{"formula": "monoclinic In2Al3GaAs4Sb2", "sg": "Cm", "xc": "DFT (r2SCAN)", "mean bond length at the Ga site for 4-fold coordination [Å]": 2.563, "mean bond length at the Al site for 4-fold coordination [Å]": 2.548}
{"formula": "monoclinic ordered In0.75Ga0.25S", "sg": "Pm", "xc": "DFT-PBEsol", "mean bond length at the Ga site for 4-fold coordination [Å]": 2.438}
{"formula": "GaSe", "sg": "C2/m", "xc": "r2SCAN+D3(BJ)", "mean bond length at the Ga site for 4-fold coordination [Å]": 2.453}
{"formula": "InAl2Ga4P4Sb3", "sg": "Cm", "xc": "hybrid DFT (HSE06)", "mean bond length at the Ga site for 4-fold coordination [Å]": 2.511, "mean bond length at the Al site for 4-fold coordination [Å]": 2.479}
{"formula": "orthorhombic ordered Al0.5Ga0.5P", "sg": "Pmn21", "xc": "DFT (r2SCAN)", "mean bond length at the Ga site for 4-fold coordination [Å]": 2.371}
{"formula": "monoclinic ordered In0.25Al0.25Ga0.5P0.25Sb0.75", "sg": "Cm", "xc": "DFT (r2SCAN)", "mean bond length at the Ga site for 4-fold coordination [Å]": 2.604, "mean bond length at the Al site for 4-fold coordination [Å]": 2.608}
{"formula": "Ag2InGaSSe3", "sg": "P1", "xc": "hybrid DFT (HSE06)", "mean bond length at the Ga site for 4-fold coordination [Å]": 2.393}
{"formula": "GaB3AsBi3", "sg": "Cm", "xc": "DFT (r2SCAN)", "mean bond length at the Ga site for 4-fold coordination [Å]": 2.582, "mean bond length at the B site for 4-fold coordination [Å]": 2.344}
{"formula": "triclinic ordered AgIn0.5Ga0.5Se0.5Te1.5", "sg": "P1", "xc": "hybrid DFT (HSE06)", "mean bond length at the Ga site for 4-fold coordination [Å]": 2.590}
{"formula": "monoclinic ordered In0.5Ga1.5O3", "sg": "Cm", "xc": "hybrid DFT (HSE06)", "mean bond length at the Ga site for 4-fold coordination [Å]": 1.897}
{"formula": "monoclinic Ga2B2AsBi3", "sg": "C2", "xc": "DFT (r2SCAN)", "mean bond length at the Ga site for 4-fold coordination [Å]": 2.659, "mean bond length at the B site for 4-fold coordination [Å]": 2.338}
{"formula": "monoclinic In2GaP2As", "sg": "C2", "xc": "hybrid DFT (HSE06)", "mean bond length at the Ga site for 4-fold coordination [Å]": 2.412, "mean bond length at the In site for 4-fold coordination [Å]": 2.579}
{"formula": "monoclinic ordered In0.5Ga0.5S0.25Se0.75", "sg": "Cm", "xc": "HSE06+D3", "mean bond length at the Ga site for 4-fold coordination [Å]": 2.475}
{"formula": "monoclinic ordered CuAl0.5Ga0.5Cl4", "sg": "C2", "xc": "hybrid DFT (HSE06)", "mean bond length at the Ga site for 4-fold coordination [Å]": 2.196, "mean bond length at the Al site for 4-fold coordination [Å]": 2.153}
{"formula": "orthorhombic InGa2BP3Sb", "sg": "Amm2", "xc": "hybrid DFT (HSE06)", "mean bond length at the Ga site for 4-fold coordination [Å]": 2.432}